Calculated properties

With r2SCAN with HSE06 band edges, we obtain for a P-for-As substitution in monoclinic IrSbAs (P2<sub>1</sub>/c) (at the allowed chemical potentials that minimize its formation energy) a formation energy with Fermi level at valence band top (charge 0) of 0.11 eV. With HSE06, we obtain for the orthorhombic PtBa<sub>2</sub>O<sub>3</sub>(110) surface (Immm) (outermost layer half a layer of O, subsurface Ba<sub>2</sub>PtO<sub>2</sub>, from the bulk band edges) an ionization energy of 4.07 eV. With r2SCAN with HSE06 band edges, we obtain for Mo on Lu's site in Lu2Mo3O12 (Pbcn) (in the growth that favours it most) a formation energy with Fermi level at valence band top (charge +2) of -4.94 eV, a formation energy with Fermi level at valence band top (charge +1) of -2.52 eV and a formation energy with Fermi level at valence band top (charge 0) of 0.70 eV. Calculations on the monoclinic SrCaO<sub>4</sub>(20-1) surface (C2/m) (outermost layer O, subsurface Sr, from the bulk band edges) with HSE06 yield an ionization energy of 4.91 eV. With r²SCAN, we obtain for the tetragonal Bi<sub>2</sub>Ni<sub>2</sub>ZrMg(001) surface (I-42d) (outermost layer MgZrBi<sub>2</sub>, subsurface 2 Ni, from the bulk band edges) an ionization energy of 3.64 eV. Calculations on the cubic Ti<sub>2</sub>C(110) surface (outermost layer TiC (out of Ti<sub>2</sub>C), subsurface Ti<sub>2</sub>C and Ti<sub>2</sub>C) with r²SCAN yield a work function of 3.96 eV. Calculations on an In vacancy in CuAu-ordered AlInAs<sub>2</sub> with r2SCAN+rVV10 with HSE06 band edges yield an emission width at 300 K (electron capture at charge -1) of 0.27 eV. With PBE0, we obtain for a Ca-for-Zr substitution adjacent to a Cl-for-O substitution in baddeleyite (ZrO<sub>2</sub>) (remark: the host may rearrange around Ca_Zr–Cl_O(+1); the host may rearrange around Ca_Zr(0)) a binding energy (positive if they attract) (Ca_Zr(0) + Cl_O(+1) → Ca_Zr–Cl_O(+1)) of 0.88 eV.